First-principles data

At the PET-OMat-S (machine-learned potential) level, Nb₃Co₃Ge₂Si (space group P6̄2m, No. 189) (biaxially strained by -3% in the (101̄0) plane) shows an energy relative to the unstrained cell of 25.67 meV/atom and a mean in-plane stress, positive in tension of -10.22 GPa.
At the DFT (PBE) level, Ir₂GaBi (space group P6̄m2, No. 187) shows an energy of formation of 0.00 eV/atom.
According to GFN1-xTB (tight binding), Ga₆N₅P (space group Cm, No. 8) (biaxially strained by +4.5% in the (001) plane) has a volume of 15.3 Å³/atom.
According to DFT (PBEsol), a 2D sheet of ordered Sb₂Se₂.₅S₀.₅ has a lattice constant a of 3.913 Å, a lattice constant b of 14.10 Å, a mean distance to the nearest neighbour of 2.609 Å, a height between the outermost atoms of 6.863 Å, a shortest distance from Se to its first shell of neighbours of 2.616 Å and a longest distance from Se to its first shell of neighbours of 3.150 Å.
At the PBE+U level, FeCoP₂O₈ (space group P2₁/m, No. 11) shows a lattice constant a of 4.874 Å, a lattice constant b of 5.932 Å, a lattice constant c of 9.830 Å and a β of the conventional cell of 91.20 °.
At the PET-MAD-S 1.6 (machine-learned potential) level, ordered CoGe₀.₂₅Si₀.₇₅ (space group R3, No. 146) (at 5 gigapascals) shows a volume of 10.6 Å³/atom.
According to DFT (PBE), SnGeC14 (space group P-4m2) (+1% biaxial strain in the (001) plane) has a strain normal to the (001) plane of -0.477 %.
According to DFT (PBEsol), cotunnite (PbCl₂) (space group Pnma, No. 62) (ε = +1.6% along [100], all other strain components zero) has a mean distance to the nearest neighbour of 2.840 Å, a shortest distance from Cl to its first shell of neighbours of 2.817 Å and a longest distance from Cl to its first shell of neighbours of 3.107 Å.